DFT results

Tl (0001) deposited on In$_2$O$_3$ (110) (bixbyite type)
functional: r²SCAN+rVV10
remark: this method failed a lab check: a work of adhesion's change between two substrates
work of separation: 1.11 J/m²
work of adhesion (at most twice the metal's surface energy): 0.94 J/m²
contact angle: 0 degrees

Rh(001) on ThO2(110) (fluorite structure)
functional: r²SCAN+rVV10 with HSE06 band edges
electron barrier: 3.11 eV

film of LuNbO$_4$ (010) on ferroelectric orthorhombic HfO$_2$ (100)
functional: r²SCAN+rVV10 with HSE06 band edges
valence offset (film less substrate): -0.23 eV
conduction offset (film less substrate): -1.07 eV

Pnma SrCaGe(100) on F-43m AlSb(110)
functional: r²SCAN+rVV10
work of separation: 0.99 J/m²
shortest distance across: 2.35 Å
interface dipole: -2.32 eV

W$_2$B/c-BN (001)
functional: r²SCAN with HSE06 band edges
remark: this method failed its lab check
electron barrier: 3.14 eV
hole barrier: 2.64 eV

film of SrS$_2$ (112) on InS (010)
functional: r²SCAN+rVV10 with HSE06 band edges
valence offset (film less substrate): 0.67 eV
conduction offset (film less substrate): 1.15 eV

Y$_3$Au$_2$/Ge (110)
functional: r²SCAN
interface energy: -0.85 J/m²

MgGeN$_2$ (010) with a Cu$_2$WS$_4$ (001) overlayer
functional: r²SCAN+rVV10
work of separation: 0.47 J/m²
shortest distance across: 2.64 Å
interface dipole: -0.49 eV

Cu (001) deposited on B-terminated aluminium diboride-type ScB$_2$ (11−21)
functional: r²SCAN+rVV10
work of separation: 3.53 J/m²
work of adhesion (at most twice the metal's surface energy): 3.53 J/m²
contact angle: 42 degrees
spacing: 1.31 Å

LaPb$_3$ (111) on top of BaMg$_2$As$_2$ (0001)
functional: r²SCAN+rVV10 with HSE06 band edges
remark: this method failed a lab check: a barrier's change between two metals on one substrate
electron barrier: 0.59 eV
hole barrier: 0.98 eV

Nb4N5 on 3C-SiC(110)
functional: r²SCAN with HSE06 band edges
remark: this method failed its lab check
electron barrier: 0.43 eV
hole barrier: 1.80 eV

cubic La$_2$O$_3$ (110) with a V (110) overlayer
functional: r²SCAN+rVV10
shortest distance across: 1.86 Å
interface dipole: 4.31 eV